Calculations on MoCp(CO)2(NO) adsorbed on Mo(111) with rev-vdW-DF2 yield a shortest Mo-Mo bond length at the adsorbate/surface interface of 2.68 Å, a shortest adsorbate-to-substrate C–Mo bond distance of 2.06 Å, a shortest adsorbate-to-substrate O–Mo bond distance of 2.13 Å, a shortest adsorbate-to-substrate N–Mo bond distance of 2.00 Å, a max. Mo-C bond length (adsorbate) of 2.50 Å and a longest C-C bond length in the adsorbate of 1.44 Å.